[r2SCAN ΔSCF] amorphous InGaZnO4 (cooled at 270 K/ps), In atom (with a share of the trapped electrons; neighbours O at 2.09, 2.14, 2.15 and 2.44 Å; nearest metal In at 2.86 Å; 2.17 Å from the defect) at an O vacancy (charge 0; the missing O was bonded to 2 In and 1 Ga; nearest metals In at 1.0 Å, In at 2.2 Å, Ga at 2.9 Å, Ga at 3.4 Å and Zn at 3.7 Å) (remark: not checked against measurements; a learned potential made the glass; the structure isn't a minimum in HSE06): core-level In 3d binding-energy shift (relative to its element's mean in the defect-free film) = -0.53 eV